Calculated properties

Formula & Symmetry & Case & Functional & Remark & H–O bond length at the defect [Å] & H···A distance (A = nearest acceptor faced by the defect H, here O) [Å] \\
\hline
hafnia & Pca2_1, no. 29 & H–Sr defect pair (H_i–Sr_Hf), charge -1, C1 symmetry & PBEsol at r2SCAN's lattice & the structure may be metastable in r2SCAN & 0.989 & 2.035 \\